Computed values

r2SCAN ΔSCF run on amorphous ternary oxide containing indium and gallium in a mole ratio of 2 to 1, O atom (of those within 4 Å) whose 1s level changes most at interstitial H (charge -1) (remark: not checked against measurements; a learned potential made the glass; some sites aren't minima in HSE06; some sites include a lasting rearrangement of the glass; most sites probably have a lower form) finished: scatter (1σ) of the core-level O 1s binding-energy shift (over 32 sites) = 0.37 eV